compound, space group, case, method, remark, surface energy [J m⁻²]
NiCu5Al6(010) surface, Cmmm, 18.5 Å thick film, MACE-MPA-0 (machine-learned potential), -, 0.93
RhCo4Ga5(110) surface, P4/mmm, 6.1 Å thick film, PET-OMat-S (machine-learned potential), -, 1.30
YbAl2Ge2, P-3m1, "(0001) surface, 13.5 Å film", HSE06 hybrid DFT, doubtful: it includes the strain energy of another functional's geometry, 0.85
Ti3Nb2Ru5, P4/mmm, "(101) surface, 9.0 Å film", DFT (PBEsol), -, 3.00